First-principles data

Crystal	Symmetry	Case	Method	Remark	Result
CsCl-type IrAl	-	at 2.5 gigapascals	MS2	doubtful	electronic density of states near the Fermi level (within about 0.2 eV) 0.238 states/eV per atom
Mo3Ag	Pm-3m	-	WC	-	electronic density of states near the Fermi level (within about 0.2 eV) 0.610 states/eV per atom; avg. Fermi velocity vF 6.284 10⁵ m/s
Ag3Cu3Sn2	P-6m2	-	PBE	-	electronic density of states near the Fermi level (within about 0.2 eV) 0.283 states/eV per atom
Ta3Ni	Pm-3m	fixed Mo3Ni cell	PBEsol	-	electronic density of states near the Fermi level (within about 0.2 eV) 1.056 states/eV per atom; avg. Fermi velocity vF 4.102 10⁵ m/s; max. atomic spin moment ms 0.000 μ_B
MoB	Cmcm	on the lattice of NbB	r2SCAN	-	electronic density of states near the Fermi level (within about 0.2 eV) 0.499 states/eV per atom; avg. Fermi velocity vF 5.266 10⁵ m/s; free-carrier plasma energy averaged over all directions 6.181 eV; orientationally averaged ρλ figure of merit 7.849 10⁻¹⁶ Ω m²
C54 TiSi2	Fddd	-2% biaxial strain parallel to (001)	BLYP	-	electronic density of states near the Fermi level (within about 0.2 eV) 0.394 states/eV per atom; strain energy per atom 10.30 meV per atom; average in-plane stress (σxx + σyy)/2 (tensile > 0) -5.662 GPa
alpha-Sn	-	-	PW91	-	electronic density of states near the Fermi level (within about 0.2 eV) 0.065 states/eV per atom
CsCl-type RhIn	Pm-3m	-	LDA	-	electronic density of states near the Fermi level (within about 0.2 eV) 0.620 states/eV per atom; avg. Fermi velocity vF 3.996 10⁵ m/s